Calculated properties

compound & symmetry & theory & remark & direct absorption onset at α = 1 μm⁻¹ [eV] & computed optical absorption onset relative to E$_{g}$ [eV] & direct absorption onset at α = 10 μm⁻¹ [eV] & linear absorption coefficient (direct transitions, 589 nm) [per μm] & maximum theoretical PV efficiency for a 0.5-micrometer-thick absorber (direct absorption only) [%] \\
\hline
CoLiCl$_{3}$ & P2$_{1}$/m & r²SCAN+U+rVV10 shifted to the HSE06 gap & - & 4.65 & 0.10 & 4.82 & 0.00 & 0.0 \\
NaCaPuF6 & P3 & r²SCAN shifted to the HSE06 gap & - & 3.64 & 0.02 & 7.77 & 0.00 & 0.4 \\
C$_{8}$H$_{7}$N$_{5}$O$_{2}$ & P-1 & r²SCAN+rVV10 shifted to the HSE06 gap & - & 3.38 & 0.04 & 3.59 & 0.00 & 1.8 \\
Sr$_{3}$GeO$_{5}$ & I4cm & r²SCAN shifted to the HSE06 gap & - & 4.70 & 0.25 & 6.55 & 0.00 & 0.0 \\
C$_{13}$H$_{9}$N$_{5}$O$_{2}$ & P-1 & r²SCAN+rVV10 shifted to the HSE06 gap & - & 3.00 & 0.06 & 3.12 & 0.00 & 4.3 \\
magnesium orthogermanate (Mg$_{2}$GeO$_{4}$) & Imma & r²SCAN shifted to the HSE06 gap & - & 5.09 & 0.16 & 6.18 & 0.00 & 0.0 \\
SnGaBrCl$_{2}$ & P2$_{1}$/m & r²SCAN+rVV10 shifted to the HSE06 gap & - & 3.77 & 0.27 & 4.03 & 0.00 & 0.6 \\
Nb$_{3}$K$_{2}$O$_{5}$Cl$_{7}$ & C2/c & r²SCAN shifted to the HSE06 gap & - & 3.80 & 0.11 & 3.98 & 0.00 & 0.3 \\
C29H33BNO2P & P1 & r²SCAN+rVV10 shifted to the HSE06 gap & - & 4.43 & 0.04 & 5.19 & 0.00 & 0.0 \\
NH4NiGa2(PO4)3·2H2O & C2/c & r²SCAN+U shifted to the HSE06 gap & - & 6.09 & 0.14 & 7.88 & 0.00 & 0.0 \\
CaSe$_{2}$O$_{6}$ & P2$_{1}$/c & r²SCAN shifted to the HSE06 gap & - & 5.27 & 0.21 & 5.35 & 0.00 & 0.0 \\
RbNa2B6O10Cl & P212121 & r²SCAN shifted to the HSE06 gap & - & 7.07 & 0.25 & 8.04 & 0.00 & 0.0 \\
6H-SrMnO3 & P63/mmc & r²SCAN+U shifted to the HSE06 gap & - & 3.23 & 0.23 & 3.32 & 0.00 & 2.6 \\
DyTbK$_{2}$S$_{4}$ & P2/m & r²SCAN+rVV10 shifted to the HSE06 gap & 4f levels left out & 3.86 & 0.66 & 3.95 & 0.00 & 0.1 \\
CaMgSnO4 & Imma & r²SCAN shifted to the HSE06 gap & - & 4.50 & 0.28 & 5.47 & 0.00 & 0.0 \\
C$_{14}$H$_{12}$ClNO$_{2}$ & P-1 & r²SCAN+rVV10 shifted to the HSE06 gap & - & 3.31 & 0.01 & 3.34 & 0.00 & 1.9 \\
Cs2Mg2S3 & C2/m & r²SCAN+rVV10 shifted to the HSE06 gap & - & 4.15 & 0.68 & 4.67 & 0.00 & 0.3 \\
C$_{24}$H$_{24}$N$_{2}$O$_{2}$ & P-1 & r²SCAN+rVV10 shifted to the HSE06 gap & - & 4.36 & 0.08 & 4.41 & 0.00 & 0.0 \\
TmHBrCl & P6$_{3}$mc & r²SCAN+rVV10 shifted to the HSE06 gap & 4f levels left out & 5.21 & 0.14 & 5.31 & 0.00 & 0.0 \\
Rb2UI2Cl4 & I4/mmm & r²SCAN+U shifted to the HSE06 gap & - & 3.19 & 0.06 & 5.16 & 0.00 & 0.9 \\
RbTl2HoCl6 & R3 & r²SCAN+rVV10 shifted to the HSE06 gap & 4f levels left out & 5.40 & 0.15 & 5.45 & 0.00 & 0.0 \\
C$_{14}$H$_{12}$BrNO$_{4}$ & C2 & r²SCAN+rVV10 shifted to the HSE06 gap & - & 4.60 & 0.03 & 4.66 & 0.00 & 0.0 \\
Al$_{3}$YO$_{6}$ & C2/c & r²SCAN shifted to the HSE06 gap & - & 6.58 & 0.33 & 7.15 & 0.00 & 0.0 \\
UCrInO$_{6}$ & P-31c & r²SCAN+U shifted to the HSE06 gap & - & 3.23 & 0.38 & 3.39 & 0.00 & 3.8 \\